Q: What does r2SCAN give for C_i in Pt5Cu3 [R-3m]?
A: The volume that one added C atom takes up is 10.5 Å³.

Q: What does r2SCAN give for C_i in InGaN2 [Pmc21]?
A: The volume that one added C atom takes up is 14.3 Å³ and the change of the cell's net moment with one C atom added is 1.93 μB.